Calculated properties

r2SCAN predicts that HgHfF6 [R-3] has an in-plane electron effective mass m*ab of 0.82 m_0 and an effective mass of electrons along the crystallographic c axis of 0.72 m_0.